DFT results

compound, functional, remark, harmonic heat capacity at 500 K [J/(g K)], harmonic heat capacity at 600 K [J/(g K)]
a-(La0.85Al0.15)2O3, r²SCAN+rVV10, a learned potential made the glass, 0.396, 0.404